{"formula": "Ru(tmm)(CO)3 adsorbed on Al-terminated RuAl(100) precovered with 1.9 tmm per nm²", "case": "1.61 nm² cell, tmm: trimethylenemethane", "xc": "optB88-vdW//rev-vdW-DF2", "remark": "the same calculation in rev-vdW-DF2 missed its lab check on clean surfaces; it binds differently on the clean surface", "change in adsorption energy relative to the clean surface (positive = weaker binding) [eV]": 0.02}
{"formula": "Rh(CH2CHCH2)(CO)2 on the Al-precovered (15.8 atoms nm⁻²), Al/Rh-terminated RhAl(110) surface", "case": "1.01 nm² cell", "xc": "r2SCAN+rVV10//rev-vdW-DF2", "remark": "the same calculation in rev-vdW-DF2 missed its lab check on clean surfaces; the surface itself rearranges; it binds differently on the clean surface", "change in adsorption energy relative to the clean surface (positive = weaker binding) [eV]": 1.42}